transition-state theory on r²SCAN+rVV10 gives the reaction [C8H17S]* + Mo(CO)6 → [C8H17S]Mo(CO)5* + CO at a full inhibitor layer of 1-octanethiol (bound by OctSH + OH* → C8H17S* + H2O; 4.5 per nm²), less one molecule per cell, on a-Al$_2$O$_3$ (7.2 OH/nm²) (1.11 nm² cell, gas at 10 Pa) (remark: not checked against measurements; an unconfirmed saddle; one patch of a glass that a learned potential made; the slab has a lower form; with estimated vibrations) a log10 of the net turnover frequency in s⁻¹ at 150 °C, neglecting competing reactions of -25.5, a log10 of the net turnover frequency in s⁻¹ at 250 °C, neglecting competing reactions of -20.7 and a log10 of the net turnover frequency in s⁻¹ at 350 °C, neglecting competing reactions of -17.4.
B2GP-PLYP-D3(BJ)//ωB97X-D3(BJ) predicts that the gas-phase ion-pair formation e⁻ + TeMe(SiH3) → TeMe⁻ + SiH3⁺ + e⁻ (remark: not checked against measurements) has a 0 K thermochemical threshold energy of 9.01 eV.